Within r2SCAN, rhombohedral Ge₃S₂Se₃Sn₂ (R3m, No. 160) is found to have a heat of formation of -0.26 eV/atom.

trigonal Cs₃NaO₈W₂ (P3̄m1, No. 164) was studied in PET-OMAD-S (machine-learned potential), where its volume equals 20.3 Å³/atom.

Within r2SCAN, trigonal Al₂C₂MoW₃ (P3m1, No. 156) (at the lattice parameters of Nb₃MoAl₂C₂) is found to have a ρ(300 K) of 50.0 μΩ cm.

In experiments on unstrained CdTe (hexagonal, P63mc), a = 4.57, c = 7.47 Å. In experiments on unstrained CdTe (wurtzite, P63mc), the density is 5.9 g/cm³ (300 K). Within HSE06, wurtzite cadmium telluride (+1% biaxial strain parallel to (112̄0)) is found to have a cell length a of 4.661 Å, a lattice constant c of 7.674 Å, a density of 5.575 g/cm^3, a mean nearest-neighbor separation of 2.848 Å, a minimum first-shell coordination distance d_min of Cd of 2.848 Å and a longest center-to-vertex distance in the Cd coordination polyhedron of 2.862 Å.